DFT results

r2SCAN+SOC gives alpha-magnesium sulfate a valence spin splitting of 0.00 meV, a valence spin splitting coefficient α of 0.00 eV Å, a conduction spin splitting of 0.00 meV and a conduction spin splitting coefficient α of 0.00 eV Å.

r2SCAN+SOC gives K2YbMgP2 in P-4m2 a valence spin splitting of 43 meV and a conduction spin splitting of 0.00 meV.

r2SCAN+SOC gives Ba2AuP in R-3m a valence spin splitting of 0.00 meV, a valence spin splitting coefficient α of 0.00 eV Å, a conduction spin splitting of 0.00 meV and a conduction spin splitting coefficient α of 0.00 eV Å.

r2SCAN+SOC predicts that BaGa2Te4 in Cccm has a valence spin splitting of 0.00 meV, a valence spin splitting coefficient α of 0.00 eV Å, a conduction spin splitting of 0.00 meV and a conduction spin splitting coefficient α of 0.00 eV Å.

r2SCAN+SOC predicts that AgCuIn2Te4 in I-42m has a valence spin splitting of 0.00 meV, a valence spin splitting coefficient α of 0.61 eV Å, a conduction spin splitting of 0.00 meV and a conduction spin splitting coefficient α of 0.32 eV Å.

r2SCAN+SOC predicts that SrYCuTeSe2 in Cmcm has a valence spin splitting of 0.00 meV, a valence spin splitting coefficient α of 0.00 eV Å, a conduction spin splitting of 0.00 meV and a conduction spin splitting coefficient α of 0.00 eV Å.

r2SCAN+SOC gives barium hexafluoroarsenate in P-1 a valence spin splitting of 0.00 meV, a valence spin splitting coefficient α of 0.00 eV Å, a conduction spin splitting of 0.00 meV and a conduction spin splitting coefficient α of 0.00 eV Å.

r2SCAN+SOC predicts that Cu3InTiSe4 in P21/m has a valence spin splitting of 0.00 meV, a valence spin splitting coefficient α of 0.00 eV Å, a conduction spin splitting of 0.00 meV and a conduction spin splitting coefficient α of 0.00 eV Å.